Computed values

Task: estimate the r2SCAN result for PtIn$_3$Ga intermetallic (C2/m).
Answer: unscreened intraband plasma energy 5.46 eV, lowest principal unscreened plasma frequency 4.85 eV, lowest plasmon energy ħω_pl 12.20 eV, plasmonic quality factor −ε$_1$/ε$_2$ at 633 nm 0.61, percentage of solar radiation absorbed by an opaque slab 26 % and daylight transmission at 10 nm thickness 16 %

Q: What does r2SCAN give for lithium iridium palladium nitride (Li$_2$IrPdN) (P4/mmm)?
A: The unscreened intraband plasma energy is 6.34 eV, the lowest principal unscreened plasma frequency is 5.19 eV, the lowest plasmon energy ħω_pl is 10.52 eV, the interband threshold energy E$_{ib}$ is 0.48 eV, the percentage of solar radiation absorbed by an opaque slab is 37 % and the daylight transmission at 10 nm thickness is 19 %.

Task: estimate the r2SCAN result for silver selenide (AgSe$_2$) (Pnnm).
Answer: unscreened intraband plasma energy 4.55 eV, lowest principal unscreened plasma frequency 4.14 eV, lowest plasmon energy ħω_pl 16.23 eV, percentage of solar radiation absorbed by an opaque slab 54 %, daylight transmission at 10 nm thickness 70 % and width of the hyperbolic region 0.00 eV

Q: What does r2SCAN give for Re$_6$CoPd intermetallic (P-6m2)?
A: The unscreened intraband plasma energy is 4.69 eV, the lowest principal unscreened plasma frequency is 4.39 eV, the lowest plasmon energy ħω_pl is 14.76 eV, the percentage of solar radiation absorbed by an opaque slab is 37 %, the daylight transmission at 10 nm thickness is 12 % and the width of the hyperbolic region is 0.00 eV.

Q: What does r2SCAN give for CaMgAg$_2$Ga$_2$ intermetallic (P-3m1)?
A: The unscreened intraband plasma energy is 5.82 eV, the lowest principal unscreened plasma frequency is 3.77 eV, the lowest plasmon energy ħω_pl is 11.37 eV, the plasmonic quality factor −ε$_1$/ε$_2$ at 633 nm is 0.70, the percentage of solar radiation absorbed by an opaque slab is 33 % and the daylight transmission at 10 nm thickness is 34 %.

Task: estimate the r2SCAN result for calcium copper arsenide (CaCu$_4$As$_2$) (P4$_2$/mnm).
Answer: unscreened intraband plasma energy 3.19 eV, lowest principal unscreened plasma frequency 2.61 eV, lowest plasmon energy ħω_pl 16.02 eV, percentage of solar radiation absorbed by an opaque slab 52 %, daylight transmission at 10 nm thickness 23 % and width of the hyperbolic region 0.05 eV

Task: estimate the r2SCAN result for Ca2Au3Ge2 (C2/m).
Answer: unscreened intraband plasma energy 3.55 eV, lowest principal unscreened plasma frequency 2.76 eV, lowest plasmon energy ħω_pl 12.59 eV, plasmonic quality factor −ε$_1$/ε$_2$ at 633 nm 0.14, percentage of solar radiation absorbed by an opaque slab 43 % and daylight transmission at 10 nm thickness 26 %

Task: estimate the r2SCAN result for CaPt5As2 (Immm).
Answer: unscreened intraband plasma energy 2.78 eV, lowest principal unscreened plasma frequency 2.52 eV, lowest plasmon energy ħω_pl 14.77 eV, percentage of solar radiation absorbed by an opaque slab 46 %, daylight transmission at 10 nm thickness 26 % and width of the hyperbolic region 0.00 eV

Task: estimate the r2SCAN result for hafnium titanium bismuth phosphide (HfTiBiP) (P-3m1).
Answer: unscreened intraband plasma energy 2.32 eV, lowest principal unscreened plasma frequency 2.14 eV, lowest plasmon energy ħω_pl 18.36 eV, percentage of solar radiation absorbed by an opaque slab 47 %, daylight transmission at 10 nm thickness 27 % and width of the hyperbolic region 0.00 eV

Task: estimate the r2SCAN result for titanium niobium gallium nitride (TiNb$_3$Ga$_2$N$_2$) (P3m1).
Answer: unscreened intraband plasma energy 3.33 eV, lowest principal unscreened plasma frequency 1.43 eV, lowest plasmon energy ħω_pl 16.64 eV, percentage of solar radiation absorbed by an opaque slab 45 %, daylight transmission at 10 nm thickness 17 % and width of the hyperbolic region 0.00 eV

Q: What does r2SCAN give for Pd$_9$PtIn$_2$ intermetallic (P4/mmm)?
A: The unscreened intraband plasma energy is 3.87 eV, the lowest principal unscreened plasma frequency is 3.18 eV, the plasmonic quality factor −ε$_1$/ε$_2$ at 633 nm is 0.60, the percentage of solar radiation absorbed by an opaque slab is 31 %, the daylight transmission at 10 nm thickness is 25 % and the width of the hyperbolic region is 0.00 eV.

Task: estimate the r2SCAN+rVV10 result for Y$_4$PtTe$_2$Se (P2/m).
Answer: unscreened intraband plasma energy 2.45 eV, lowest principal unscreened plasma frequency 2.03 eV, lowest plasmon energy ħω_pl 15.17 eV, percentage of solar radiation absorbed by an opaque slab 62 %, daylight transmission at 10 nm thickness 56 % and width of the hyperbolic region 0.00 eV